Within ωB97M-V with measured sublimation enthalpies, the reaction Co(tmeda)Cl2(g) + 2 AlH3(N(CH3)3)(g) → Co(s) + 2 AlCl(g) + CH3N(CH3)CHCHN(CH3)CH3(g) + 2 N(CH3)3(g) + 4 H2(g) (tmeda: tetramethylethylenediamine) (remark: this method missed its lab check) is found to have a reaction enthalpy at 298 K of 3.33 eV.
Within CCSD(T) with measured sublimation enthalpies, the reaction Ni(acac)2(g) + 6 NH3(g) → Ni(s) + 6 HCN(g) + 4 CO(g) + 13 H2(g) (acac: acetylacetonate) is found to have a reaction enthalpy at 298 K of 14.11 eV.